Simulation summary

bilayer of GaSe-type Ga2SSe (Se-Ga-Ga-S from the bottom) on SnS2 in AbC AbbA stacking, site order bottom to top, uppercase = anion, coherently strained layers | optB86b-vdW (remark: not checked against measurements) | potential step (top vacuum minus bottom vacuum) -147.7 mV | interlayer shear mode of rigid layers 17.4 1/cm | interlayer breathing mode frequency in the rigid-layer approximation 29.0 1/cm
ZrSSe-on-GaSe bilayer, AbbA BaC stacked, with the ZrSSe layer ordered S-Zr-Se upward, site order bottom to top, uppercase = anion, coherently strained layers | rev-vdW-DF2 (remark: not checked against measurements) | potential step (top vacuum minus bottom vacuum) -118.5 mV | interlayer shear mode of rigid layers 12.0 1/cm | interlayer breathing mode frequency in the rigid-layer approximation 29.5 1/cm
antiparallel bilayer in AbC AcB stacking made of CdI2-type ZnBr2 lying on HfSe2, site order bottom to top, uppercase = anion, coherently strained layers | optB86b-vdW (remark: not checked against measurements) | potential step (top vacuum minus bottom vacuum) 120.3 mV | interlayer shear mode of rigid layers 14.1 1/cm | interlayer breathing mode frequency in the rigid-layer approximation 28.3 1/cm
HfSSe-on-HfS2 bilayer, AbC CbA stacked, with the HfSSe layer ordered S-Hf-Se upward, site order bottom to top, uppercase = anion, coherently strained layers | HSE06-D3(BJ) on r²SCAN+rVV10 geometries (remark: not checked against measurements) | potential step (top vacuum minus bottom vacuum) -30.8 mV